DFT results

* tetragonal CsCu4Se3 [P4/mmm], r2SCAN lattice parameters and atomic positions: LAK + Boltzmann transport with a constant mean free path (remark: the same calculation in r2SCAN missed its lab check; so anisotropic that a polycrystal's value can lie far from the mean) weak-field ordinary Hall coefficient at 295 K with the magnetic field along the a axis 11.7 ×10⁻¹⁰ m³/C, normal Hall coefficient at 295 K in a weak magnetic field parallel to c (negative for n-type conduction) 8.48 ×10⁻¹⁰ m³/C, 295 K ordinary Hall coeff. (low field, avg. over directions, − for electrons, + for holes) 10.6 ×10⁻¹⁰ m³/C
* Pd5TlSe [P4/mmm], r2SCAN structure: LAK + Boltzmann transport with a constant relaxation time (remark: the same calculation in r2SCAN missed its lab check on Hall coefficients for a constant mean free path) weak-field ordinary Hall coefficient at 295 K with the magnetic field along the a axis -2.83 ×10⁻¹⁰ m³/C, normal Hall coefficient at 295 K in a weak magnetic field parallel to c (negative for n-type conduction) -3.27 ×10⁻¹⁰ m³/C, 295 K ordinary Hall coeff. (low field, avg. over directions, − for electrons, + for holes) -2.98 ×10⁻¹⁰ m³/C
* niobium gallium carbide MAX phase, r2SCAN lattice parameters and atomic positions: r2SCAN + SOC + Boltzmann transport with a constant relaxation time (remark: the same calculation in r2SCAN missed its lab check on Hall coefficients for a constant mean free path; a component's sign depends on the scattering that is assumed; so anisotropic that a polycrystal's value can lie far from the mean) weak-field ordinary Hall coefficient at 295 K with the magnetic field along the a axis -3.67 ×10⁻¹⁰ m³/C, normal Hall coefficient at 295 K in a weak magnetic field parallel to c (negative for n-type conduction) 0.078 ×10⁻¹⁰ m³/C, 295 K ordinary Hall coeff. (low field, avg. over directions, − for electrons, + for holes) -2.42 ×10⁻¹⁰ m³/C
* MnP-type PdSn, relaxed using the r2SCAN functional, b the shortest axis and c the longest: PBEsol + Boltzmann transport with a constant mean free path (remark: the same calculation in r2SCAN missed its lab check; a component's sign depends on the scattering that is assumed) weak-field ordinary Hall coefficient at 295 K with the magnetic field along the a axis 0.211 ×10⁻¹⁰ m³/C, low-field ordinary Hall constant at 295 K for a field applied along the b direction (positive if hole-like) -4.43 ×10⁻¹⁰ m³/C, normal Hall coefficient at 295 K in a weak magnetic field parallel to c (negative for n-type conduction) -0.309 ×10⁻¹⁰ m³/C, 295 K ordinary Hall coeff. (low field, avg. over directions, − for electrons, + for holes) -1.51 ×10⁻¹⁰ m³/C
* LaAuBi2 [P4/nmm], r2SCAN structure: r2SCAN + Boltzmann transport with a constant mean free path (remark: this method missed its lab check; without dispersion, so weakly bound layers or chains may lie too far apart; may not be converged; the bands' parts of the mean Hall coefficient nearly cancel, so unequal scattering could change even its sign; so anisotropic that a polycrystal's value can lie far from the mean) weak-field ordinary Hall coefficient at 295 K with the magnetic field along the a axis -1.23 ×10⁻¹⁰ m³/C, normal Hall coefficient at 295 K in a weak magnetic field parallel to c (negative for n-type conduction) -0.664 ×10⁻¹⁰ m³/C, 295 K ordinary Hall coeff. (low field, avg. over directions, − for electrons, + for holes) -1.04 ×10⁻¹⁰ m³/C
* tetragonal LaRuSi3 [I4mm], r2SCAN lattice parameters and atomic positions: PBEsol + Boltzmann transport with a constant mean free path (remark: the same calculation in r2SCAN missed its lab check) weak-field ordinary Hall coefficient at 295 K with the magnetic field along the a axis 1.05 ×10⁻¹⁰ m³/C, normal Hall coefficient at 295 K in a weak magnetic field parallel to c (negative for n-type conduction) 1.66 ×10⁻¹⁰ m³/C, 295 K ordinary Hall coeff. (low field, avg. over directions, − for electrons, + for holes) 1.25 ×10⁻¹⁰ m³/C
* alpha-Ta2C [P-3m1], r2SCAN structure: HSE06 + Boltzmann transport with a constant relaxation time (remark: the same calculation in r2SCAN missed its lab check on Hall coefficients for a constant mean free path) weak-field ordinary Hall coefficient at 295 K with the magnetic field along the a axis -22.4 ×10⁻¹⁰ m³/C, normal Hall coefficient at 295 K in a weak magnetic field parallel to c (negative for n-type conduction) -15.3 ×10⁻¹⁰ m³/C, 295 K ordinary Hall coeff. (low field, avg. over directions, − for electrons, + for holes) -20.0 ×10⁻¹⁰ m³/C
* Sc3GaC [Pm-3m], r2SCAN structure: HSE06 + Boltzmann transport with a constant relaxation time (remark: the same calculation in r2SCAN missed its lab check on Hall coefficients for a constant mean free path; its Fermi surface is small, so slight doping could change this greatly) ordinary Hall coefficient for ωcτ ≪ 1 at 295 K (RH < 0 for electrons) -169 ×10⁻¹⁰ m³/C
* orthorhombic Y11Ni4In9 [Cmmm], relaxed using the r2SCAN functional, c the shortest axis and b the longest: HSE06 + Boltzmann transport with a constant mean free path (remark: the same calculation in r2SCAN missed its lab check; the mean Hall coefficient's sign depends on the scattering that is assumed; so anisotropic that a polycrystal's value can lie far from the mean) weak-field ordinary Hall coefficient at 295 K with the magnetic field along the a axis -5.70 ×10⁻¹⁰ m³/C, low-field ordinary Hall constant at 295 K for a field applied along the b direction (positive if hole-like) -3.65 ×10⁻¹⁰ m³/C, normal Hall coefficient at 295 K in a weak magnetic field parallel to c (negative for n-type conduction) 20.5 ×10⁻¹⁰ m³/C, 295 K ordinary Hall coeff. (low field, avg. over directions, − for electrons, + for holes) 3.71 ×10⁻¹⁰ m³/C
* Nb4B3C2 [Cmcm], r2SCAN structure, axes c < a < b: r2SCAN + SOC + Boltzmann transport with a constant relaxation time (remark: the same calculation in r2SCAN missed its lab check on Hall coefficients for a constant mean free path; so anisotropic that a polycrystal's value can lie far from the mean) weak-field ordinary Hall coefficient at 295 K with the magnetic field along the a axis -2.22 ×10⁻¹⁰ m³/C, low-field ordinary Hall constant at 295 K for a field applied along the b direction (positive if hole-like) -5.92 ×10⁻¹⁰ m³/C, normal Hall coefficient at 295 K in a weak magnetic field parallel to c (negative for n-type conduction) -2.46 ×10⁻¹⁰ m³/C, 295 K ordinary Hall coeff. (low field, avg. over directions, − for electrons, + for holes) -3.53 ×10⁻¹⁰ m³/C
* trigonal YAl2Ge2 [P-3m1], r2SCAN lattice parameters and atomic positions: LAK + Boltzmann transport with a constant mean free path (remark: the same calculation in r2SCAN missed its lab check; so anisotropic that a polycrystal's value can lie far from the mean) weak-field ordinary Hall coefficient at 295 K with the magnetic field along the a axis -6.15 ×10⁻¹⁰ m³/C, normal Hall coefficient at 295 K in a weak magnetic field parallel to c (negative for n-type conduction) -1.41 ×10⁻¹⁰ m³/C, 295 K ordinary Hall coeff. (low field, avg. over directions, − for electrons, + for holes) -4.57 ×10⁻¹⁰ m³/C
* orthorhombic SrPd4B [Pnma], relaxed using the r2SCAN functional, b the shortest axis and c the longest: HSE06 + Boltzmann transport with a constant relaxation time (remark: the same calculation in r2SCAN missed its lab check on Hall coefficients for a constant mean free path; the mean Hall coefficient's sign depends on the scattering that is assumed; so anisotropic that a polycrystal's value can lie far from the mean) weak-field ordinary Hall coefficient at 295 K with the magnetic field along the a axis 3.09 ×10⁻¹⁰ m³/C, low-field ordinary Hall constant at 295 K for a field applied along the b direction (positive if hole-like) -5.16 ×10⁻¹⁰ m³/C, normal Hall coefficient at 295 K in a weak magnetic field parallel to c (negative for n-type conduction) -10.5 ×10⁻¹⁰ m³/C, 295 K ordinary Hall coeff. (low field, avg. over directions, − for electrons, + for holes) -4.20 ×10⁻¹⁰ m³/C
* hexagonal Pt2B [P63/mmc], r2SCAN lattice parameters and atomic positions: r2SCAN + Boltzmann transport with a constant relaxation time (remark: this method missed its lab check on Hall coefficients for a constant mean free path; the lattice has imaginary phonons at 295 K in one or more functionals) weak-field ordinary Hall coefficient at 295 K with the magnetic field along the a axis 0.286 ×10⁻¹⁰ m³/C, normal Hall coefficient at 295 K in a weak magnetic field parallel to c (negative for n-type conduction) 1.16 ×10⁻¹⁰ m³/C, 295 K ordinary Hall coeff. (low field, avg. over directions, − for electrons, + for holes) 0.576 ×10⁻¹⁰ m³/C
* TiGeSb [P4/nmm], r2SCAN structure: LAK + Boltzmann transport with a constant mean free path (remark: the same calculation in r2SCAN missed its lab check; a component's sign depends on the scattering that is assumed; so anisotropic that a polycrystal's value can lie far from the mean) weak-field ordinary Hall coefficient at 295 K with the magnetic field along the a axis 3.31 ×10⁻¹⁰ m³/C, normal Hall coefficient at 295 K in a weak magnetic field parallel to c (negative for n-type conduction) 3.48 ×10⁻¹⁰ m³/C, 295 K ordinary Hall coeff. (low field, avg. over directions, − for electrons, + for holes) 3.37 ×10⁻¹⁰ m³/C
* orthorhombic TaIrSi [Pnma], relaxed using the r2SCAN functional, b the shortest axis and c the longest: r2SCAN + Boltzmann transport with a constant mean free path (remark: this method missed its lab check; a component's sign depends on the scattering that is assumed; the bands' parts of the mean Hall coefficient nearly cancel, so unequal scattering could change even its sign) weak-field ordinary Hall coefficient at 295 K with the magnetic field along the a axis 0.574 ×10⁻¹⁰ m³/C, low-field ordinary Hall constant at 295 K for a field applied along the b direction (positive if hole-like) 2.52 ×10⁻¹⁰ m³/C, normal Hall coefficient at 295 K in a weak magnetic field parallel to c (negative for n-type conduction) -11.6 ×10⁻¹⁰ m³/C, 295 K ordinary Hall coeff. (low field, avg. over directions, − for electrons, + for holes) -2.82 ×10⁻¹⁰ m³/C
* monoclinic Ba2PdP3 [P21/c], r²SCAN geometry, a < b < c setting: PBEsol + Boltzmann transport with a constant mean free path (remark: the same calculation in r2SCAN missed its lab check; without dispersion, so weakly bound layers or chains may lie too far apart; a component's sign depends on the scattering that is assumed; so anisotropic that a polycrystal's value can lie far from the mean) 295 K ordinary Hall coeff. (low field, avg. over directions, − for electrons, + for holes) 1.21 ×10⁻¹⁰ m³/C